DFT results

MgPb2SSe2 [Imm2], (100) surface, 4.1 Å film by r2SCAN => electron affinity (EA) 2.8 eV